| formula | space group | case | theory | remark | result |
|---|---|---|---|---|---|
| eta′-Sn5Cu6 | - | - | RPBE | - | energy of hydrogen adsorption with the revised Perdew–Burke–Ernzerhof (RPBE) functional -0.04 eV; energy of oxygen adsorption with the revised Perdew–Burke–Ernzerhof (RPBE) functional 0.52 eV; RPBE adsorption energy difference E_ads(H) − E_ads(O) -0.55 eV |
| Ba-Mg-Ga compound BaMg5Ga3 | No. 63 | (010) face | RPBE | - | energy of hydrogen adsorption with the revised Perdew–Burke–Ernzerhof (RPBE) functional 0.00 eV; energy of oxygen adsorption with the revised Perdew–Burke–Ernzerhof (RPBE) functional -0.84 eV; RPBE adsorption energy difference E_ads(H) − E_ads(O) 0.84 eV |
| Sc-Ni-Ga compound ScNiGa5 | No. 123 | (112) face | RPBE | relaxed again to a volume 8% larger than its try's | energy of hydrogen adsorption with the revised Perdew–Burke–Ernzerhof (RPBE) functional -0.09 eV; ΔE_OH* (RPBE) -0.39 eV; E_ads(H) − E_ads(OH) (RPBE) 0.30 eV |
| L10 ZnPt | No. 123 | (101) face, slab: large | RPBE | - | energy of hydrogen adsorption with the revised Perdew–Burke–Ernzerhof (RPBE) functional -0.28 eV; ΔE_CO* (RPBE) -1.129 eV; E_ads(H) − E_ads(CO) (RPBE) 0.85 eV |